DFT results

CsBr (110) [Pm-3m]/Gd3NbO7 (100) [Cmcm] junction | r2SCAN+rVV10 | W_sep: 0.924 J m⁻² | minimum atom–atom distance between film and substrate: 2.81 Å | interface dipole (ID): 1.50 eV